DFT results

| compound | symmetry | system | functional | result | experiment |
|---|---|---|---|---|---|
| Cu3NiO6 | C2/m | - | r2SCAN+U | computed E_g^dir 0.73 eV | - |
| scacchite (manganous chloride) | - | - | r2SCAN+U+rVV10 | computed E_g^dir 4.03 eV | - |
| R-Nb2O5 | C2/m | no spin | r2SCAN+rVV10 | computed E_g^dir 3.34 eV | Nb2O5 (orthorhombic, Pbam): band gap = 3.5 eV |
| Cd2FHO2 | C2/m, no. 12 | - | HSE06 | computed E_g^dir 1.52 eV; bandgap calculated with spin–orbit coupling (SOC) 1.51 eV | - |
| O6Ta2V | P42/mnm, no. 136 | - | HSE06 | computed E_g^dir 1.63 eV; crystal density 8.11 g/cc; signed distance to the hull of all other phases (positive above) -47 meV/atom | - |
| F7NbSc | P21, no. 4 | - | r2SCAN+rVV10 | computed E_g^dir 1.70 eV | - |
| Bi4Hf3Ni3 | I-43d, no. 220 | - | HSE06 | computed E_g^dir 1.00 eV; bandgap calculated with spin–orbit coupling (SOC) 0.66 eV | - |
| BiIrO6PtRh | C2, no. 5 | - | HSE06 | computed E_g^dir 1.72 eV | - |